DFT results

ωB97M-V//ωB97X-D3(BJ) predicts that the gas-phase protolysis MoH2Cp2 + CH3CH2OH → MoH(CH3CH2O)Cp2 + H2 (remark: this method missed its lab check on activation energies) has an activation enthalpy at 298 K relative to the separated reactants on the singlet surface of 229.2 kJ/mol.

DD-PBE0 on HSE06 geometries predicts that a nearest-neighbor Cl_O–Ta_Zr pair in monoclinic zirconium(IV) oxide (charge 0, spin 1, on the O site with 3 Zr at a mean 2.09 Å, about C1 symmetry, nucleus: Zr with 6 O at 2.03 to 2.26 Å and 1 Cl at 2.61 Å, 3.63 Å from the atom with the most spin) has a spin-up minus spin-down electron count in the atom's Voronoi cell of 0.010 electrons.

HISS gives interstitial O close to the a-Al2O3/(-201)-oriented β-Ga2O3 interface (0.7 Å into the β-Ga2O3 from interface 1, bonded to 3 Ga at charge +1, bonded to 3 Ga at charge -2) (remark: one site in one model; the defect moves or rebonds away from this site; the same calculation in HSE06 missed its lab check) an ε(+1/0) − E_VBM(β-Ga2O3) of 1.83 eV.

LAK ΔSCF on r2SCAN geometries gives an In atom (neighbours O at 2.09, 2.11, 2.15, 2.16, 2.24 and 2.34 Å; nearest metal Ga at 3.10 Å) in In-Ga-O in the amorphous phase (In:Ga at. ratio 2:1) (defect-free, quenched sample 5) (remark: not checked against measurements; a learned potential made the glass) a core-electron binding energy shift ΔCEBE of In 3d from the In mean in the defect-free film of -0.30 eV.

HSE06 gives a nearest-neighbor Pt_Si–Li_i pair in diamond cubic elemental silicon (charge -1, spin 1, about Cs symmetry, nucleus: Li with 1 Pt at 2.45 Å and 9 Si at 2.45 to 2.77 Å, part of the defect, 2.45 Å from the atom with the most spin) (remark: the ground state is unsure; sensitive to the k-mesh) a smallest-magnitude principal value of the ⁷Li hyperfine tensor of 1.61 MHz, an A(⁷Li) principal value (middle in magnitude) of 1.97 MHz and a largest-magnitude principal component of the ⁷Li HFC tensor of 3.15 MHz.

HSE06 gives a nearest-neighbor Y_Zr–Y_Zr pair in ordered Hf0.5Zr0.5O2 (Pc) (polar orthorhombic phase, Hf and Zr in alternate (001) planes, charge -1, spin 1/2, about C1 symmetry, nucleus: O with 2 Hf at 2.05 to 2.25 Å and 1 Zr at 2.18 Å, 2.38 Å from the atom with the most spin) (remark: this charge is never the stable one) a p-orbital spin population in the atom's PAW sphere of 0.203 electrons.

transition-state theory on r2SCAN+rVV10 predicts that the reaction NH2* + H2O2 → OOH* + NH3 (surface group's replacement) on amorphous Si3N4 with 4.3 NH2 and 4.3 NH per nm² (1.16 nm² cell) (remark: not checked against measurements; its edge-sharing tetrahedra may be unusually reactive; one patch of a glass that a learned potential made) has a log10(k/s⁻¹) from the adsorbed state at 400 °C of 3.2.

r2SCAN gives V_O with 2 added H near the m-HfO2(001)/a-SiO2 interface (0.2 Å into the monoclinic HfO2 from interface 1) (remark: one site in one model; not checked against measurements) a binding energy (positive if bound) relative to 2 separate atoms of interstitial H 3.2 Å into the amorphous SiO2 (Fermi level at the CBM of monoclinic HfO2) of 1.97 eV.

DD-r2SCAN gives a nearest-neighbor La_Hf–Cu_i pair in monoclinic hafnium(IV) oxide (P2_1/c) (net spin 1 μB at charge +1 and 0 μB at charge 0) (remark: such values missed their lab check) a vertical emission energy for radiative electron capture at charge state +1 of 1.85 eV and an E_opt (vertical), electron photoionization to the conduction band from charge 0 of 5.20 eV.

HSE06 predicts that a Ge dangling bond with three Ge back-bonds in the near-interface region of Ge(001) covered by HfO2 (0.7 Å into the Ge from interface 2, the lower (001) face of Ge against HfO2, total charge 0, reaction: Ge-H + HF → Ge-F + H2) (remark: one path at one site in one model; an end point may not be fully relaxed; the path dips below its start; not checked against measurements) has an E_rel of the initial state (ref. charge-neutral passivated site alone and free HF) of -0.57 eV.

RPBE//rev-vdW-DF2 gives AlCl3 adsorbed on the Al/Cu-terminated (001) surface of η2-CuAl, indexed with b < c < a (remark: the same calculation in rev-vdW-DF2 missed its lab check) an adsorption energy E_ads (negative = bound) of -1.41 eV and a formation energy (reference species: Al(s), HCl(g), H2(g)) of -4.30 eV.

HSE06 on r2SCAN geometries predicts that a Ga atom (bonded to 4 O; 3.67 Å from the defect) at an O vacancy with one H 3.7 Å away (charge -1; as H on metal; the missing O was bonded to 1 In, 1 Ga and 1 Zn; the metals nearest to the vacant site are In at 2.2 Å, In at 2.6 Å, Ga at 3.3 Å, Zn at 3.6 Å and Ga at 3.8 Å) in non-crystalline In–Ga–Zn oxide with [In]:[Ga]:[Zn] = 2:1:1 (remark: such values missed their lab check; a learned potential made the glass; it may ionize in a larger cell; metals trap two of the electrons, and in HSE06 such forms are almost never as stable as charge +1; includes a lasting rearrangement of the glass) has a ⁷¹Ga quadrupolar coupling constant C_Q of 19.5 MHz.

PBEsol gives the band of the antisymmetric C-H stretch of CH3 bonded to N (4 modes per cell) at the reacting site after the step SiMe3(NMe2) → SiMe3* + NMe2* on bare silver (111) substrate (1.2 nm² cell) (remark: such values missed their lab check in r2SCAN+rVV10; the product may have lower forms) an intensity-weighted mean harmonic frequency of 2899 cm-1.

ωB97M-V//ωB97X-D3(BJ) gives the gas-phase dissociative electron attachment e⁻ + NbCl5(thf) → NbCl5⁻ + THF (thf: tetrahydrofuran) (remark: not checked against measurements) a reaction threshold energy from thermochemistry at 0 K of -2.40 eV.

RPBE//rev-vdW-DF2 gives the reaction Ir(CH2CHCHCH2)(Cp)* → Ir(cyclo[CCHCHCHCH])(CH2CHCHCH2)* + H* on Ir(211) precovered with 7.7 NH per nm² (1.82 nm² cell) (remark: the reactant is unbound in this method, so this means little) an activation barrier relative to the adsorbed reactant of 1.44 eV.

LAK on r2SCAN geometries gives an O vacancy holding one H (charge 0; as H on metal; the missing O was bonded to 1 Ga and 2 Zn; nearest metals Zn at 1.6 Å, Ga at 1.9 Å, Zn at 1.9 Å, Ga at 3.3 Å and Ga at 3.4 Å) in amorphous Ga-Zn oxide (Ga:Zn = 1:1) (remark: not checked against measurements; a learned potential made the glass; this form is never the stable one in HSE06) an rms width of the whole ESR spectrum from In, Ga and H hyperfine coupling of 133.2 mT, an overall ESR hyperfine broadening from In, Ga and H nuclei (standard deviation σ, single dominant nucleus excluded) of 6.0 mT and a participation ratio P of the spin distribution (~160-atom cell, whole cell = 1) of 0.031.